First-principles data

crystal, system, functional, remark, Ea from the adsorbed reactant [eV]
reaction Pt(PF3)* → Pt* + PF3* on Si-terminated PtSi(011) (axes b < a < c) precovered with 12.7 Pt per nm², periodic surface cell of 1.58 square nanometres, RPBE//rev-vdW-DF2, "the surface itself rearranges; the layer rearranges into a lower form than its reference; an adsorbed state may be short-lived; the layer has a lower arrangement that the search missed; the barrier may be far too high, as the path may not begin at the reactant's lowest pose; counts from the reactant's rearranged layer; the top may be too high, as its layer is in a higher form than the reactant's; the layer is metastable; only an estimate, as no saddle converged", 0.60